Task: estimate the DFT-HSE06 result for an added F atom (bonded to 1 Si at 1.61 Å; 0.5 Å into the amorphous SiO2 from the interface) at a Si dangling bond (backed by three Si, a model of the Pb1 centre) with added F (charge 0; 0.2 Å into the Si from the interface) in a stack of SiO2 on Si(001) (model 3) (remark: one small model of the interface).
Answer: intrinsic-atomic-orbital (IAO) charge of F (ground state) -0.54 e

Task: estimate the DFT-HSE06 result for an added F atom (bonded to 1 Ga at 1.91 Å and 1 Zn at 2.09 Å with an angle of 115°; 2.3 Å into the amorphous InGaZnO4 from the interface) at an O vacancy with added F (charge +1; 2.3 Å into the amorphous InGaZnO4 from the interface) in a stack of amorphous InGaZnO$_{4}$ with an amorphous Al$_{2}$O$_{3}$ overlayer (remark: one small model of the interface).
Answer: intrinsic-atomic-orbital (IAO) charge of F (ground state) -0.58 e